DFT results

1. Ca2PbI6 (R-3m), neutral I vacancy (site 1 of 3), 36-atom cell: HSE06+D3(BJ) calculated largest spacing between adjacent energy levels near the Fermi level 2.429 eV, calculated energy of the lowest unoccupied state relative to the highest occupied state 0.670 eV, total magnetization of the cell 1 μB, max. atomic spin moment ms 0.041 μB
2. Cs3ClBr2 (P-3m1), (10-10) surface, 13.0 Å film: PBEsol+D3(BJ) (remark: doubtful: it includes the strain energy of another functional's geometry) surface energy 0.38 J/m²
3. Fe2Pt3Al (Cmmm): hybrid DFT (HSE06) DOS within ~0.4 eV of EF 0.255 states/eV per atom, spin polarization around the Fermi energy -30.40 %, max. atomic spin moment ms 3.470 μB
4. rhombohedral Fe3CuSb12 (R-3, #148), neutral iron monovacancy (V_Fe), 32-atom cell, μi = μi(pure element): DFT (r2SCAN) (remark: doubtful) formation energy 0.96 eV
5. rock-salt InAs (Fm-3m), Pb substituting for In, 1 in 16: TASK DOS within ~0.4 eV of EF 0.481 states/eV per atom
6. rhombohedral BaCo2P2O8 (R-3, #148), neutral cobalt monovacancy (V_Co), 52-atom cell, μi = μi(pure element): DFT (r2SCAN) formation energy 0.28 eV
7. tetragonal lithium oxide(001) surface (P4_2/mnm, #136), 18.4 Å thick layer: hybrid DFT (HSE06) conduction band minimum below the vacuum level 1.35 eV
8. rhombohedral RuRh2Co(11-20) surface (R-3m, #166), 4.0 Å thick layer: DFT-PBEsol DOS within ~0.2 eV of EF 1.597 states/eV per atom, spin polarization around the Fermi energy -9.04 %, max. atomic spin moment ms 1.911 μB
9. orthorhombic Hf7Zr3(100) surface (Immm, #71), 9.6 Å thick layer: SevenNet-l3i5 (machine-learned potential) surface energy 0.91 J/m²
10. CuAsSe2 (Pna21), (100) surface, 7.6 Å film: DFT-PBEsol conduction band minimum below the vacuum level 4.55 eV
11. trigonal NiAgAl3 (P3m1, #156): N12-SX DOS within ~0.4 eV of EF 0.173 states/eV per atom
12. In2HfO5 (Cmcm): DFT-PBEsol volume 14.3 Å³/atom
13. Rb2Au6SnSi (R3m): DFT (r2SCAN) (remark: doubtful: the gap is so narrow that the bands may be crossed or inverted) calculated band-gap energy 0.05 eV
14. trigonal Sn2S3Te (P3m1, #156), neutral sulfur monovacancy (V_S) (site 4 of 6), 48-atom supercell: rev-vdW-DF2 DOS within ~0.4 eV of EF 0.236 states/eV per atom
15. monoclinic Cd4ZnS3Se2 (Cm, #8): BEEF-vdW (remark: doubtful: it includes the strain energy of another functional's geometry) formation enthalpy -0.67 eV per atom
16. orthorhombic LaNi4Si (Cmmm, #65), neutral silicon monovacancy (V_Si), 36-atom cell, μi = μi(pure element): MS0 (remark: doubtful: it includes the strain energy of another functional's geometry) formation energy 3.12 eV